Computed values

optB88-vdW//rev-vdW-DF2 predicts that the dissociation of adsorbed MoF5 into adsorbed MoF4 and F on Al-precovered Mo(110) (14.3 Al atoms per nm²) (1.12 nm² surface supercell) (remark: the same calculation in rev-vdW-DF2 missed its lab check on clean surfaces' barriers) has an Ea,app (from the gas-phase reactant) of -3.83 eV and a transition-state energy relative to that on the clean surface, both referenced to the gas phase of 0.16 eV.